Simulation summary

Within SCAN+rVV10, Rb₄K₈SbAsBi₂ (No. 44) (remark: doubtful: it includes the strain energy of another functional's geometry) is found to have an energy of mixing from Rb2K4SbBi and Rb2K4AsBi in the P-6m2 structure of -0.306 meV/atom.